Computed values

compound, space group, functional, result
CuNiPtO4, Imma, r2SCAN+U, formation energy -0.9 eV per atom
Fr2AgAs, Cmcm, r2SCAN+rVV10, distance to the next valence band 0.50 eV
hexagonal Ga₃Sr₂Si, P6̄m2, r²SCAN, unscreened plasma energy of free electrons 3.53 eV; least unscreened plasma energy over polarisations 1.58 eV; lowest plasmon 12.21 eV; sunlight absorbed by an opaque piece 56 %; daylight through a 10 nm film 41 %; width of hyperbolic range 0.00 eV
stannite-type CdCu₂SiTe₄, -, r2SCAN+rVV10, hole mass (in the ab plane) 0.49 m_e; hole mass (along c) 0.46 m_e
cubic FeMnVGe, F4̄3m, r²SCAN, net magnetic moment 0.0 μB per atom
tetragonal AuAgBaSb₂, I4̄m2, r2SCAN+rVV10, states at the Fermi level per eV per atom of its element (Ba 5d) 0.26; states at the Fermi level per eV per atom of its element (Ag 4d) 0.038; states at the Fermi level per eV per atom of its element (Au 5d) 0.064; states at the Fermi level per eV per atom of its element (Sb 5s) 0.038; states at the Fermi level per eV per atom of its element (Sb 5p) 0.26
rhombohedral PaInCd₂O₆, R3, r²SCAN, nearest neighbours (In–O) 2.15 Å; nearest neighbours (Pa–O) 2.17 Å; nearest neighbours (Cd–O) 2.22 Å
monoclinic C₁₈H₁₄N₂O₄Zn, C2/c, r2SCAN+rVV10, field gradient Vzz (N) -6.04 ×10²¹ V/m²; field gradient's asymmetry (N) 0.11; quadrupole coupling size (N) 2.99 MHz; highest NQR line (N) 2.32 MHz; field gradient Vzz (Zn) 3.08 ×10²¹ V/m²; field gradient's asymmetry (Zn) 0.11